crystal & symmetry & case & experimental value & method & remark & result \\
\hline
Ti₅Zn₂ & C2/m & - & - & r2SCAN & - & electron population outside the atomic regions per formula unit 0.33 \\
SnGe7Te8 & R3m & Ge vacancy, site 3a at 0 0 0.5, in the growth that favours it most & - & r2SCAN+rVV10 with HSE06 band edges & Its formation energy is below zero at every Fermi level, so either the crystal takes up this defect in bulk, or a competing phase that would limit it isn't listed & formation energy with the Fermi level at midgap -0.83 eV \\
BiScSe3 & R3m & - & - & r2SCAN+rVV10 & - & single-axis rms displacement u_rms (Bi, 298 K) 0.106 Å; single-axis rms displacement u_rms (Sc, 298 K) 0.095 Å; single-axis rms displacement u_rms (Se, 298 K) 0.097 Å \\
Mg₂Ta₂FeCoIr₂ & P4̄m2 & - & - & r2SCAN with spin–orbit coupling & - & MAE/V -5.08 MJ/m³; anisotropy energy E_ani -1.9 meV per magnetic atom \\
rhombohedral BaTiO₃ & R3m & Niᵢ, optimal growth conditions for forming the defect & - & r2SCAN with HSE06 band edges & further charges may be stable & formation energy with the Fermi level at midgap 1.76 eV \\
Sr2Au4In5 & Immm & - & - & r2SCAN & - & principal component of the electric field gradient at the gold site -13.1 ×10²¹ V/m²; asymmetry parameter of the electric field gradient at Au 0.15 \\
UO3 & Pm-3m & interstitial Cu, in equilibrium with the phases into which the crystal would decompose & - & r2SCAN with HSE06 band edges & further charges may be stable; The perfect crystal gains by a distortion that a defect or a carrier set off in another calculation, so it is probably unstable at 0 K, and these numbers are for the undistorted form & formation energy with the Fermi level at midgap -0.14 eV \\
La₂Os₂Ge₂C & C2/m & - & - & r2SCAN & - & principal component of the electric field gradient at the osmium site -13.3 ×10²¹ V/m²; asymmetry parameter of the electric field gradient at Os 0.41 \\
Ba₄AsS₂ & Cmcm & - & - & r2SCAN+rVV10 & - & per-atom electron population of the occupied Ba(5p) states 6.0; mean energy of the filled barium 5p states measured from the valence band edge -14.19 eV; per-atom electron population of the occupied As(4s) states 1.8; mean energy of the filled arsenic 4s states measured from the valence band edge -9.71 eV; per-atom electron population of the occupied As(4p) states 4.9; mean energy of the filled arsenic 4p states measured from the valence band edge -1.76 eV \\
CsPbErCl₆ & P312 & - & - & HSE06 & 4f levels left out & calculated band gap with SOC 4.62 eV; calculated smallest same-k valence-to-conduction gap with SOC 4.64 eV \\
silicon/Sc₀.₈Y₀.₂O₁.₅ interface & - & - & - & r2SCAN & a learned potential made the glass; this method failed its lab check & gate insulator density ρ_ins 3.964 g/cm^3; high-frequency dielectric constant of the insulator 4.059 \\
BiTa7O19 & P-6c2 & holes & - & r2SCAN with spin–orbit coupling & - & maximum power factor per unit relaxation time (PF/τ) at 300 K 11 ×10¹⁰ W/(m K² s); maximum power factor per unit relaxation time (PF/τ) at 600 K 16 ×10¹⁰ W/(m K² s); maximum power factor per unit relaxation time (PF/τ) at 900 K 18 ×10¹⁰ W/(m K² s) \\
AgIrS₂ & R3̄m & 193Ir Mössbauer spectrum & - & r2SCAN & - & quadrupolar splitting for Ir 2.14 mm/s; principal component of the electric field gradient at the iridium site 13.8 ×10²¹ V/m²; asymmetry parameter of the electric field gradient at Ir 0.00 \\
haydeeite (Cu₃Mg(OH)₆Cl₂) & - & at 300 kelvin & - & r2SCAN+rVV10 & - & heat-capacity-weighted anharmonic phonon linewidth as a percentage of frequency 1.6 \\
Ba3BN3 & P4/mmm & - & - & r2SCAN with spin–orbit coupling & The undoped crystal's own electrons and holes change the coefficient by 10 μV/K or more up to 10¹⁸ per cm³ at 600 K and up to 10¹⁹ at 900 K, and the second set's often at heavier doping and lower temperature too. Those values hang on the gap, and on giving electrons and holes the same relaxation time. r2SCAN usually makes a gap too narrow. HSE06 gives these bands a gap of 1.31 eV & Sc (undoped, 900 K) -209 uV/K \\
orthorhombic perovskite-type lanthanum scandate (010) with a tin(100) overlayer & - & - & - & r2SCAN+rVV10 with HSE06 band edges & - & n-SBH 2.29 eV \\
Rb & Im-3m & - & C44 = 1.71 GPa (cubic, single crystal, 170 K) & vdW-DF-cx & - & C33 3.0 GPa; C44 2.1 GPa; C66 2.1 GPa \\
Mg₂Au₂Ga₃ & C2/m & - & - & r2SCAN & - & magnitude of the Au quadrupole coupling constant 89.1 MHz; highest Au NQR frequency 46.1 MHz \\
Mg6AuSn & P4/mmm & 197Au Mössbauer spectrum & - & r2SCAN & - & quadrupolar splitting for Au -0.62 mm/s; principal component of the electric field gradient at the gold site -5.81 ×10²¹ V/m²; asymmetry parameter of the electric field gradient at Au 0.00 \\
Ac₆BiO₁₂ & R3̄ & - & - & r2SCAN & - & stiffness constant D in the magnon dispersion E = Dq² 787 meV Å²; exchange stiffness constant 0.91 pJ/m \\
chromium diboride/H-terminated diamond(001) interface & - & - & - & r2SCAN & - & interface energy per unit area 3.13 J m-2 \\
RbAuBr₂Cl & I4/mmm & - & - & r2SCAN+rVV10 shifted to the HSE06 gap & - & direct optical absorption coefficient α at λ = 589 nm 39 per μm \\
Ba₄Mn₂S₄I₅ & C2 & - & - & r2SCAN+rVV10 & - & volume magnetization μ0M 0.024 T \\
CsRb₂CdF₆ & P1̄ & - & - & r2SCAN & - & stiffness constant D in the magnon dispersion E = Dq² 506 meV Å²; exchange stiffness constant 0.95 pJ/m \\
BaIr₄In₆ & I4̄2m & - & - & r2SCAN & - & magnitude of the Ir quadrupole coupling constant 383 MHz; highest Ir NQR frequency 196 MHz \\
Cu₃AuZn₂ & C2/c & 197Au Mössbauer spectrum & - & r2SCAN & - & quadrupolar splitting for Au 1.00 mm/s; principal component of the electric field gradient at the gold site 9.40 ×10²¹ V/m²; asymmetry parameter of the electric field gradient at Au 0.05 \\
In₆WO₁₂ & R3̄ & Cl_O, 18f lattice site located at 0.02, 0.18, 0.88 & - & r2SCAN with HSE06 band edges & further charges may be stable & donor ionization energy (+/0) 0.06 eV \\
Zr₄IrAu & F4̄3m & - & - & r2SCAN & - & principal component of the electric field gradient at the iridium site 39.2 ×10²¹ V/m²; asymmetry parameter of the electric field gradient at Ir 0.00; magnitude of the Ir quadrupole coupling constant 773 MHz; highest Ir NQR frequency 387 MHz; principal component of the electric field gradient at the gold site 14.2 ×10²¹ V/m²; asymmetry parameter of the electric field gradient at Au 0.00 \\
AgAlSeS & Cc & - & - & r2SCAN & - & single-axis rms displacement u_rms (Ag, 0 K) 0.055 Å; single-axis rms displacement u_rms (Al, 0 K) 0.053 Å; single-axis rms displacement u_rms (Se, 0 K) 0.045 Å; single-axis rms displacement u_rms (S, 0 K) 0.053 Å \\
6H-SiC & P6₃mc & neutral V_Si, 2a position, fractional coordinates 0, 0, 0, silicon-rich environment & - & r2SCAN & - & energy of formation 7.55 eV \\
niobium arsenide (001) [I4₁md]/iron diphosphide (101) [Pnnm] & - & - & - & r2SCAN+rVV10 & this method failed a lab check: work of separation & work of separation 2.70 J m-2 \\
IrAg₂Ga₈ & C2/m & - & - & r2SCAN & - & principal component of the electric field gradient at the iridium site -9.61 ×10²¹ V/m²; asymmetry parameter of the electric field gradient at Ir 0.31; magnitude of the Ir quadrupole coupling constant 190 MHz; highest Ir NQR frequency 96.3 MHz \\